According to r2SCAN+rVV10, an m-Hf0.5Zr0.5O2 (110) slab in vacuum (P21/c, 8 cation layers) (Hf/Zr alternating plane by plane, after adsorption of 5 H2O per side per 38 Å² cell) (remark: not checked against measurements; some molecules are loosely bound and turn easily; sensitive to the arrangement of H) has an interlayer relaxation between cation layers 7 and 8 relative to the bulk (numbered from the surface with the higher vacuum level) of 2.7 %. At the r2SCAN+rVV10 level, a free-standing (101) film of 8 cation layers cut from polar orthorhombic (Pca21) ZrO2 (polar axis c, with 1 × (O replaced by N on the positive face and O replaced by F on the negative face) per 37 Å² cell) (remark: not checked against measurements) shows a cation layer 7–8 spacing change vs. bulk (layer 1 at the positive polar face) of -9.6 %. At the r2SCAN+rVV10 level, a slab model of the tetragonal HfO2 (110) surface (P42/nmc, free-standing, 8 cation layers) (orientation given for a 3.6 × 3.6 × 5.2 Å bulk cell, top and bottom each with 2 × (O exchanged for 2 F) per 26 Å²) (remark: not checked against measurements; it may have no barrier to the lower form; only metastable) shows an interlayer relaxation between cation layers 7 and 8 relative to the bulk (numbered from the surface with the higher vacuum level) of 5.7 %.